Simulation summary

[DFT-HSE06] Si DB backed by three C atoms near the 4H-SiC(112̄0)/SiO₂ interface, interface 2, 0.8 Å inside the 4H-SiC (remark: one site in one model; this method failed its lab check): +1/0 trap level above the valence band edge of 4H-SiC = 1.69 eV, +1/0 transition level below the CBM of 4H-SiC = 1.44 eV, Fermi level above the amorphous SiO₂ VBM at which charge states +1 and 0 have equal formation energy = 3.80 eV, energy from the +1/0 transition level up to the amorphous SiO₂ CBM = 3.67 eV, 0/-1 trap level above the valence band edge of 4H-SiC = 2.94 eV, 0/-1 transition level below the CBM of 4H-SiC = 0.19 eV